Calculated properties

Task: estimate the TM result for CH3Cl3Sn (Pnma).
Answer: calculated direct gap E_g,dir 3.978 eV

Task: estimate the HSE06 result for the Cr-Al compound CrAl (Fd-3m) ((110)-plane biaxial strain: +1.5%).
Answer: calculated direct gap E_g,dir 1.732 eV and largest on-site spin moment 3.109 μB